Crystal, Symmetry, System, Theory, Remark, Result
platinum dialuminide, No. 225, "freestanding 1.88 nm (110) film, 9-atomic-layer-thick film", DFT-r2SCAN, -, relaxed interlayer distance between layers 1 and 2 from the top 1.991 Å; relaxed interlayer distance between layers 2 and 3 from the top 2.081 Å; relaxed interlayer distance between layers 3 and 4 from the top 2.086 Å
second intermediate along the reaction coordinate for Ge–O cleavage by OH⁻ in water (GeO modeled as a Ge(OH)-OGeOH cluster), -, "3 further explicit waters, etchant at 1 mol/L, associative path; at this point: adduct", ωB97M-V/SMD//B3LYP-D4, -, Wiberg bond index (WBI) for the Ge-O bond to the departing group 0.45; intrinsic atomic orbital partial charge on the central germanium atom 0.81 e; q_IAO(leaving O) -0.78 e
Zn solute atom in the [001]-tilt Σ5 (210) symmetric grain boundary of bcc W, -, "W substitutional site, 0.3 Å off the boundary plane, 1 solute/0.90 nm²", DFT-r2SCAN, this method missed its lab check, "solute segregation energy, referenced to a substitutional site in bulk W (negative values favour segregation) -1.27 eV"
sphalerite (zinc(II) sulfide), -, "sulfur-site germanium, atoms exchanged with reservoirs of the pure elements", rev-vdW-DF2 with HSE06 band edges, not checked against measurements, formation energy (EF = Eg/2) 4.30 eV; q minimizing the formation energy E_f(q) at EF = Eg/2 above the VBM 0.00 e
(101)-oriented α-cristobalite SiO2 with a single-silanol surface concentration of 4.9 × 10¹⁴ cm⁻², -, "Si atom (in a molecule with no bond to the surface; bonded to 3 H and N) of intact adsorbed SiH3(NEt2), at a coverage of 0.61/nm²", r2SCAN on r2SCAN+rVV10 geometries, -, "net Bader charge of the silicon atom in the ground state 2.71 e; final-state Bader charge of Si, including the core-hole charge 2.05 e; Bader electron gain ΔN of the adsorbate in response to core ionization (overestimates the transferred charge) 0.06"
quartz-type germanium oxide, -, "complex formed by germanium-site hafnium and a germanium vacancy, charge -1, spin 1/2, about C1 symmetry, nucleus: O with 1 O at 1.31 Å and 1 Hf at 2.57 Å, part of the defect and with the most spin", r2SCAN on HSE06 geometries, -, ¹⁷O quadrupole coupling constant 17.3 MHz; atomic spin population (Voronoi partitioning) 0.636 electrons
"loss of one H atom from adsorbed CH3CHCH2N(CH3)CH3 to the surface, forming CH3CHCHN(CH3)CH3* and H*, on Al-terminated Ni2Al3(10-11)", -, -, RPBE//rev-vdW-DF2, not checked against measurements, "reaction energy relative to isolated adsorbed species, without coadsorbate interactions -0.01 eV"
aqueous [TeF3(OH)], -, "seesaw, singlet", B3LYP-D4/C-PCM with no outer waters, -, length of the O–H bond to the most positive H atom 0.978 Å; zero-point vibrational energy 49.3 kJ/mol; Te coordination number 4